Calculated properties

Compound, Symmetry, Case, Method, Intragranular κ_lat along the a axis (grain size 100 nm) [W/m-K], "Single-grain lattice thermal conductivity κ_l (b axis, 100 nm grain) [W/m-K]", Lattice contribution to the thermal conductivity along c within one grain of size 100 nm [W/m-K]
Ca2OTe, P4/nmm, at 300 K, r²SCAN, 4.5, 4.5, 2.7